Simulation summary

Ni$_4$Cu$_5$ in I4/mmm, tetragonal by DFT-r2SCAN -> shear modulus G 73 GPa, E-modulus 193 GPa
LaRuIn$_2$ in Cmcm, orthorhombic by DFT-r2SCAN -> shear modulus G 24 GPa, E-modulus 66 GPa
InS$_2$ in C2/m, monoclinic by r2SCAN+rVV10 -> shear modulus G 16 GPa, E-modulus 43 GPa
chromium(III) oxychloride in Pmmn, orthorhombic by r2SCAN+U+rVV10 -> shear modulus G 36 GPa, E-modulus 87 GPa